First-principles data

P-3m1 La2O3(0001) grown on Fm-3m Al(100) | r2SCAN+rVV10 (remark: this method missed its lab check) | total (electronic + ionic) out-of-plane dielectric constant of the film: 25.3
P41212 TeO2(100) on Fm-3m Cu(111) | r2SCAN+rVV10 (remark: this method missed its lab check) | total (electronic + ionic) out-of-plane dielectric constant of the film: 21.3
P31c Si3N4(10-10) on Pnma SrRuO3(100) | r2SCAN+rVV10 (remark: this method missed its lab check) | total (electronic + ionic) out-of-plane dielectric constant of the film: 7.83
Pm-3m BaZrO3(100) on Fm-3m TiC(100) | r2SCAN+rVV10 (remark: it rests on a soft mode; this method missed its lab check) | total (electronic + ionic) out-of-plane dielectric constant of the film: 49.0
P2_1 HfZrO4(10-2) grown on I4_1/amd Mo2N(101), which rearranged | r2SCAN+rVV10 (remark: this method missed its lab check) | total (electronic + ionic) out-of-plane dielectric constant of the film: 20.9
P2_1 HfZrO4(001) grown on Fm-3m ZrN(100) | r2SCAN+rVV10 (remark: carriers leaked into the film; this method missed its lab check) | total (electronic + ionic) out-of-plane dielectric constant of the film: 19.9
P-1 HfZrO4(001) grown on Fm-3m Cu(100) | r2SCAN+rVV10 (remark: this method missed its lab check) | total (electronic + ionic) out-of-plane dielectric constant of the film: 15.3
R-3m YOF(01-12) grown on Fm-3m Au(111) | r2SCAN+rVV10 (remark: this method missed its lab check) | total (electronic + ionic) out-of-plane dielectric constant of the film: 12.0
P63mc AlN(11-20) on P4/mmm TiAl(101) | r2SCAN+rVV10 (remark: this method missed its lab check) | total (electronic + ionic) out-of-plane dielectric constant of the film: 7.85
R-3c Ga2O3(0001) grown on P-6m2 WC(11-20) | r2SCAN+rVV10 (remark: this method missed its lab check) | total (electronic + ionic) out-of-plane dielectric constant of the film: 17.8
Fm-3m ZrO2(111) (distorted by relaxation) grown on Fm-3m Rh(111) | r2SCAN+rVV10 (remark: it rests on a soft mode; this method missed its lab check) | total (electronic + ionic) out-of-plane dielectric constant of the film: 35.8
Fm-3m CaF2(110) grown on Fm-3m Pd(110) | r2SCAN+rVV10 (remark: this method missed its lab check) | total (electronic + ionic) out-of-plane dielectric constant of the film: 6.92
Fm-3m CaF2(111) grown on Fm-3m CoSi2(111) | r2SCAN+rVV10 (remark: this method missed its lab check) | total (electronic + ionic) out-of-plane dielectric constant of the film: 6.92
Pnma SrHfO3(001) grown on Im-3m Ta(110) | r2SCAN+rVV10 (remark: this method missed its lab check) | total (electronic + ionic) out-of-plane dielectric constant of the film: 26.0
Fm-3m BaF2(111) on I41/amd Mo2N(100) | r2SCAN+rVV10 (remark: this method missed its lab check) | total (electronic + ionic) out-of-plane dielectric constant of the film: 7.39
P3_121 GeO2(10-10) grown on Im-3m Nb(110) | r2SCAN+rVV10 (remark: this method missed its lab check) | total (electronic + ionic) out-of-plane dielectric constant of the film: 6.42